Compound, Case, Theory, Remark, Isotropic part of the ¹¹⁵In hyperfine interaction [MHz], b(¹¹⁵In) (A∥ = a + 2b) [MHz]
bixbyite In2O3, "Mg–Sn complex (Mg_In–Sn_In), charge +1, spin 1/2, on the In site with 6 O at a mean 2.18 Å and the In site with 6 O at a mean 2.19 Å, about C1 symmetry, nucleus: In with 5 O at 2.09 to 2.19 Å, 2.6 Å from the atom with the most spin", PBEsol on HSE06 geometries, the isotropic part lacks core polarization, -113, 1.31